| crystal | symmetry | system | theory | remark | result | experimental value |
|---|---|---|---|---|---|---|
| antifluorite magnesium plumbide | - | - | LDA | - | bulk modulus 42 GPa | bulk modulus = 38.6 GPa |
| lanthanum iron aluminum oxide (La2FeAlO6) | #123 | - | MACE-MPA-0 (machine-learned potential) | - | shear modulus (Hill average) 101.2 GPa; Young's modulus (Hill average) 254.8 GPa; elastic constant C11 318.6 GPa; elastic constant C12 100.6 GPa; elastic constant C13 113.2 GPa; elastic constant C33 293.6 GPa | - |
| SiGe3 | #156 | (0001) in-plane biaxial strain of +1% | PBEsol | - | energy relative to the unstrained cell 2.339 meV/atom; mean in-plane stress, positive in tension 1.687 GPa | - |
| Rb4CuPBr3 | #187 | - | PBEsol | - | magnetic moment 0.01 μB per atom | - |
| Li4PCl | #166 | ε_biax = +2% in the (0001) plane, all other strains zero | rSCAN | - | theoretical smallest direct gap 1.119 eV | - |
| lead zirconium ruthenium oxide (Pb2ZrRuO6) | #160 | at 8 GPa | revTPSS | - | magnetic moment 0.20 μB per atom | - |
| Sn3GeO8 | C2/m | -3% biaxial strain in the (001) plane | HSE06@PBE | - | theoretical band gap 3.16 eV | - |
| VTeF2 | #123 | - | PBEsol | not the ground state | magnetic moment 0.29 μB per atom | - |
| lead bismuth selenide (Pb2Bi2Se5) | #164 | - | HSE06 | - | theoretical smallest direct gap 0.846 eV | - |
| Pt3PdGeSi3 | #6 | uniaxially strained by -3.6% along [010] | PBEsol | - | volume 15.0 Å³ per atom | - |
| 4H-zinc sulfide | - | - | r2SCAN | - | formation energy -0.98 eV per atom | ZnS (β, F-43m): formation enthalpy = -203 kJ/mol, or -1.05 eV/atom |
| Mo-Ag compound MoAg | #65 | - | PBE | - | density of states within about 0.2 eV of the Fermi level 0.734 states/eV per atom | - |
| Cu-Ag-Zn compound Cu2AgZn | #225 | - | r2SCAN | - | volume 13.5 Å³ per atom | - |
| Zn-In compound ZnIn2 | #140 | - | PBE+D3(BJ) | - | density of states within about 0.2 eV of the Fermi level 0.393 states/eV per atom | - |
| hafnium zirconium nitride (HfZrN2) | #123 | uniaxially strained by -2% along [100] | r2SCAN | - | theoretical band gap 0.00 eV | - |
| sodium yttrium fluoride | #166 | uniaxially strained by +1.5% along [0001] | rVV10 | - | theoretical smallest direct gap 6.369 eV | - |
| lutetium vanadium silicide (Lu3V2Si3) | #63 | - | PBE | - | lattice constant a 3.930 Å; lattice constant b 11.45 Å; lattice constant c 13.38 Å | - |
| Gd-La-Ag-Sn compound GdLaAg4Sn4 | #99 | (110) in-plane biaxial strain of -1% | PBEsol | - | volume 23.2 Å³ per atom | - |
| In3PSb2 | #69 | - | PBE | doubtful: the cell's symmetry or starting geometry may have kept it from a lower structure | lattice constant a 5.936 Å; lattice constant b 5.943 Å; lattice constant c 18.08 Å; density 6.444 g/cm³; mean distance to the nearest neighbour 2.846 Å | - |
| magnesium indium gallium oxide (MgInGaO4) | #160 | - | PBEsol | - | lowest optical phonon at the zone centre (negative if imaginary) 98.83 cm⁻¹ | - |
| magnesium tin nitride | #160 | - | LDA | - | shear modulus (Hill average) 63.89 GPa; Young's modulus (Hill average) 163.9 GPa; elastic constant C11 244.3 GPa; elastic constant C12 85.68 GPa; elastic constant C13 56.13 GPa; elastic constant C33 249.6 GPa | - |
| In4SbAs3 | #215 | - | GFN1-xTB (tight binding) | - | volume 29.7 Å³ per atom | - |
| yttrium scandium indium nitride (Y2Sc2InN5) | #160 | uniaxially strained by -0.75% along [0001] | PET-OMAD-S (machine-learned potential) | - | energy relative to the unstrained cell 0.704 meV/atom; uniaxial stress, positive in tension -2.323 GPa | - |
| Rb5Cl4I | P4/mmm | at 1 GPa | SCAN | - | theoretical smallest direct gap 4.600 eV | - |
| lanthanum lutetium oxide | #156 | (0001) in-plane biaxial strain of +2% | PBEsol | - | energy relative to the unstrained cell 8.915 meV/atom; mean in-plane stress, positive in tension 5.028 GPa | - |
| WSeTe | - | sheet, +0.8% biaxial strain in its plane | PBE | - | lowest optical phonon at the zone centre (negative if imaginary) 135.3 cm⁻¹ | - |
| ZrVSe2Te2 | - | 2D form, biaxial in-plane strain ε = +1.6% | PW91 | - | magnetic moment 0.22 μB per atom | - |
| Mn-Zn compound MnZn | #221 | (110) in-plane biaxial strain of +2% | PBE | - | density of states within about 0.2 eV of the Fermi level 0.508 states/eV per atom; mean Fermi velocity 2.902 10⁵ m/s; spin polarisation near the Fermi level -34.36 %; largest spin moment on one atom 2.779 μB | unstrained Mn0.50Zn0.50 (alloy, β1, CsCl type, Pm-3m): ordered moment = 3.4 μB (for Mn, canted, total Mn moment, neutron diffraction) |
| alpha-copper indium diselenide | - | uniaxially strained by +2.25% along [110] | PBE | - | energy relative to the unstrained cell 2.256 meV/atom; uniaxial stress, positive in tension 1.303 GPa | - |
| platinum palladium sulfide (PtPdS4) | - | 2D form, biaxial in-plane strain ε = +3% | PET-MAD-S 1.6 (machine-learned potential) | - | energy relative to the unstrained cell 16.39 meV/atom; mean in-plane stress, positive in tension 2.346 N/m | - |
| MgTe | F-43m | - | r2SCAN | - | shear modulus (Hill average) 13.65 GPa; Young's modulus (Hill average) 36.53 GPa; elastic constant C11 48.38 GPa; elastic constant C12 32.02 GPa; elastic constant C44 19.25 GPa | - |
| W2Mg3 | Fmmm | - | PET-OMAD-S (machine-learned potential) | - | bulk modulus 111 GPa | - |